## amorphous multicomponent oxide with In, Ga and Zn cations in a mole ratio of 10:1:1, O atom (bonded to 3 In and 1 Ga at 1.84 to 2.36 Å), non-defective cell, melt-quench realization 7
r2SCAN meta-GGA results
remark: such values missed their lab check; a learned potential made the glass
¹⁷O C_Q: -2.24 MHz
quadrupolar asymmetry: 0.31

## amorphous In-Zn oxide (In:Zn = 2:1), In atom (with a share of the trapped electrons; neighbours O at 2.08, 2.26, 2.26, 2.35 and 2.49 Å; nearest metal In at 3.02 Å; 2.81 Å from the defect) at interstitial H (charge -1; as a hydroxyl; nearest metals In at 2.6 Å, In at 2.8 Å, In at 2.8 Å, In at 2.8 Å and In at 3.2 Å)
r2SCAN ΔSCF results
remark: not checked against measurements; a learned potential made the glass; it may ionize in a larger cell; metals trap two of the electrons, and in HSE06 such forms are almost never as stable as charge +1; includes a lasting rearrangement of the glass; without the cell's charged background, about 0.2 eV higher per unit of positive charge
indium 3d core-level binding energy minus its mean value in the film without defects: -0.36 eV

## perovskite BaTiO3 with 1 K for Ba and 1 Nb for Ti in 8 formula units, one quasi-random cell, stress-free, space group Cm
DD-PBE0 on r2SCAN+rVV10 geometries results
remark: not checked against measurements
calculated band gap: 3.63 eV

## α-Al2O3, Ce substitutional on Al (Ce_Al), charge state +1
PBEsol (partly with r2SCAN force constants) + T-matrix results
remark: not checked against measurements; the defect's scattering is probably a little low; a charged defect's resonance can depend on the cell's size
lowest phonon resonance frequency (sharp or broad resonance) in the scattering phase shifts: 2.8 THz

## NbSi2 (P6222, No. 180), (0001) cleavage, C40-type, cleavage between two mixed Nb–Si planes spaced 2.19 Å apart
r2SCAN meta-GGA results
remark: r2SCAN probably overstates the clean faces' magnetism
unrelaxed separation energy at an opening displacement of 0.15 Å: 0.170 J/m^2
unrelaxed separation energy at an opening displacement of 0.3 Å: 0.574 J/m^2
unrelaxed separation energy at an opening displacement of 0.45 Å: 1.094 J/m^2
unrelaxed separation energy at an opening displacement of 0.54 Å: 1.425 J/m^2
unrelaxed separation energy at an opening displacement of 0.6 Å: 1.646 J/m^2
unrelaxed separation energy at an opening displacement of 0.8 Å: 2.356 J/m^2

## amorphous InGaO_x (In/Ga = 1/5), O atom (bonded to 1 In and 3 Ga at 1.89 to 2.20 Å), non-defective cell, melt-quench realization 4
HSE06 on r2SCAN geometries results
remark: such values missed their lab check; a learned potential made the glass
¹⁷O C_Q: 3.64 MHz

## amorphous SiOCN with 11% H (modelled as Si40O40N18C10H14), reaction Si-C + HBr → Si-Br + H-C of one molecule with one Si-C bond, at one 1.98 Å bond picked for a low transition state and for a low product, with the attacked Si bonded to 2 O, 1 N and 1 C, and the leaving C to 2 H and 2 Si at angles of 97°, 109° and 140° to the bond
transition-state theory on r2SCAN+rVV10 results
remark: not checked against measurements; the glass is a bond-switching model; no tunnelling or back reaction
decadic logarithm of the kinetic prefactor in s⁻¹ with the zero-point vibrational term at 900 °C: 12.6

## 3C-CSi, vanadium substitutional on Si, spin magnetic moments of 1 and 2 μB in charge states 0 and -1, respectively
DD-r2SCAN results
remark: such values missed their lab check
vertical emission energy for recombination of a conduction band electron with the defect in charge state 0: 0.09 eV
vertical absorption energy for exciting an electron from the defect at charge -1 to the conduction band: 0.83 eV
vertical optical emission energy, defect to valence band, charge -1 before capture: 1.78 eV
E_abs for hole photoemission to the valence band from q = 0 (vertical): 2.51 eV

## WO3 (P21/c), Rh on W's site
DD-RSH-CAM results
nearest-neighbour Rh–O distance, charge state +2: 1.78 Å
Δr(Rh) from the lattice site, q = +2: 0.25 Å
nearest-neighbour Rh–O distance, charge state +1: 1.76 Å
Δr(Rh) from the lattice site, q = +1: 0.25 Å
nearest-neighbour Rh–O distance, charge state 0: 1.75 Å
Δr(Rh) from the lattice site, q = 0: 0.27 Å

## hydroxylated C-type (bixbyite) In2O3(111) with 3.4 bridging OH per square nanometre, etch step *In + *OH + HF(g) + HF(g) → *In-F + HF(g) + H2O(g) (HF turning OH into H2O, with a second HF as the proton's relay), simulation cell of 1.78 nm²
r2SCAN+rVV10 results
vacuum-aligned HOMO level of the starting slab: -5.78 eV
LUMO level of the slab before the etch step (E_vac = 0): -4.04 eV
vacuum-referenced energy of the slab's highest occupied state after reaction and desorption of any volatile product: -6.02 eV
E_LUMO − E_vac of the slab (after the step, any gaseous product desorbed): -4.28 eV

## extra hydrogen atom in an interstitial position near the boundary between Al2O3 (amorphous) and MoS2 (monolayer), 0.4 Å inside 1L MoS2 from interface #2, 1 O neighbours at charge +1, 1 Al neighbours at charge -1
HSE06+D3(BJ) results
remark: one site in one model; this method missed its lab check
isotropic 95Mo hyperfine parameter at the most spin-polarized atom in charge state 0: 39.3 MHz

## one adsorbed P atom on an Ag(100) substrate
r2SCAN+rVV10 results
d(ad–Ag), shortest, most stable site: 2.45 Å
adatom z coordinate at its ground-state site, with the clean surface's topmost atom at z = 0: 1.27 Å
net atomic charge from Bader analysis at the most stable site: -0.36 e
size of the adatom's Hirshfeld spin moment at its lowest-energy binding site: 0.00 Bohr magnetons

## an NbOI2-type monolayer of TaOFCl (F above, Cl below), relaxed from a polar start
r2SCAN+rVV10 results
remark: this method missed its lab check; it has no polar well
chain-axis polar displacement of the metal ions: 0.000 Å

## IrO2 (P42/mnm, No. 136), Cr at an interstitial site (Cr_i)
optB86b-vdW on r2SCAN geometries results
remark: not checked against measurements
Cr defect formation energy (reference: elemental bulk Cr): 1.06 eV

## amorphous In-Ga-Zn oxide (In:Ga:Zn = 1:4:1), O atom (bonded to 2 Ga and 1 Zn; 2.85 Å from the defect) at an O vacancy with one H 3.1 Å away (charge -1; as H on metal; the missing O was bonded to 3 Ga; the metals nearest to the vacant site are Ga at 1.6 Å, Ga at 2.3 Å, Ga at 2.6 Å, Ga at 3.0 Å and Zn at 3.2 Å)
HSE06 on r2SCAN geometries results
remark: such values missed their lab check; a learned potential made the glass; it may ionize in a larger cell; metals trap two of the electrons, and in HSE06 such forms are almost never as stable as charge +1; includes a lasting rearrangement of the glass
¹⁷O C_Q: 6.03 MHz

## SiO2 on Si0.75Ge0.25(001) with the in-plane lattice parameter of the Si0.75Ge0.25 fixed to that of Si, Si dangling bond (backed by two Si and one Ge, a model of the Pb1 centre) with added O near the interface, distance from interface 1 into the Si0.75Ge0.25: 1.0 Å
r2SCAN meta-GGA results
remark: one site in one model; the site was built around H, so may be tight; a lower structure may be missing; the passivant also bonds to other atoms; its rebonding leaves an atom further out short of a bond; its depth differs with its charge; not checked against measurements
passivation reaction energy relative to O2 molecules, with the Fermi level at Si0.75Ge0.25 midgap (negative if exothermic): -4.31 eV
passivation reaction energy (negative if exothermic) from H2O, releasing H2 (Fermi level at mid-gap of Si0.75Ge0.25): -1.82 eV

## monoclinic HfO2 (P21/c), Sr on Hf's site next to a vacancy of O, charge +1, spin 1/2, on the O site with 3 Hf at a mean 2.08 Å, about C1 symmetry, nucleus: Sr with 7 O at 2.29 to 3.08 Å, part of the defect, 2.34 Å from the atom with the most spin
PBEsol on HSE06 geometries results
remark: this charge is never the stable one; the isotropic part lacks core polarization
isotropic ⁸⁷Sr hyperfine coupling constant: -5.82 MHz
axial hyperfine constant b(⁸⁷Sr) (with A∥ = a + 2b): -4.11 MHz

## monoclinic O2Zr, Ni substitutional on Zr (Ni_Zr), charge 0, spin 1, about C1 symmetry, nucleus: O with 3 Zr at 2.05 to 2.20 Å, 4.08 Å from the atom with the most spin
DD-PBE0 on HSE06 geometries results
remark: a lower, rearranged state exists
Fermi contact hyperfine coupling a_iso of ¹⁷O: -4.45 MHz
¹⁷O anisotropic HFCC A_aniso (A∥ = A_iso + 2A_aniso): -3.98 MHz
N↑ − N↓ in the atom's Voronoi cell: 0.044 electrons

## amorphous SiO2 with 4.1 OH per nm², those unreacted O-H bonds that were held in place (4 per cell) around the step O-H* + Si2Cl6 → O-Si(SiCl3)Cl2* + HCl (SiCl3 = trichlorosilyl), 1.5 nm² cell
finite-field PBEsol results
remark: not checked against measurements; one small patch, and a learned potential made the glass; each bond is taken as a local mode
total IR int. of their str. modes (before step, out-of-plane E-field): 33 km/mol

## 8-formula-unit KTaO3 perovskite supercell with 4 Na substituted for K, one quasi-random cell, stress-free, space group Pmmm, pseudocubic axes a ≤ b ≤ c, single domain at 0 K and fixed strain
DFT (PBEsol) results
remark: the same calculation in r2SCAN+rVV10 missed its lab check; functionals give different space groups; the soft mode is very sensitive to the pseudopotentials
differential permittivity along b averaged over fields from −1 to +1 MV/cm: 192
induced dipole moment per unit volume along b in a 1 MV/cm field: 16.95 μC/cm2
stored energy density at 1 MV/cm along the b axis: 5.32 J/cm³

## an extra B atom in amorphous Ti60Ni40, in one cell, at the most stable site, with nearby atoms Ni 2.12, Ni 2.17, Ti 2.32, Ti 2.39, Ti 2.44, Ti 2.45, Ti 2.53, Ti 2.56, Ti 2.59 Å away, without zero-point energy
RPBE on rescaled r2SCAN geometries results
remark: not checked against measurements; a most stable site has a host atom moved to another place, and a lower one may have been missed; a learned potential made the glass
solution energy per solute atom at the energetically preferred site, with respect to α-rhombohedral boron: -1.55 eV

## H_i in a-In-Ga-Sn-O (In:Ga:Sn = 4:1:1)
DD-PBE0 results
remark: a learned potential made the glass; not checked against measurements; leaves out levels buried in the valence band; some of its traps are shallow in r2SCAN, and may ionise in a larger cell
standard deviation over sites of the occupied Kohn-Sham defect level, charge -1, hydroxyl beside two trapped electrons: 0.52 eV

## zinc-blende AsGa (F-43m, No. 216), complex formed by a vacancy on the As sublattice and a Zn substitutional on Ga (V_As–Zn_Ga), charge +1, spin 1/2, about Cs symmetry, nucleus: Zn with 3 As at 2.39 Å, part of the defect, 4.26 Å from the atom with the most spin
HSE06 hybrid DFT results
remark: this charge is never the stable one
⁶⁷Zn quadrupolar coupling constant C_Q: 54.2 MHz
η_EFG: 0.02
N↑ − N↓ in the atom's Voronoi cell: 0.045 electrons
integrated p spin density inside the atomic PAW sphere: 0.005 electrons

## gas-phase dissociation SbMe2(NiPr2) → SbMe(NiPr2) + CH3
ωB97M-V//ωB97X-D3(BJ) results
remark: not checked against measurements
bond dissociation energy D_0: 2.48 eV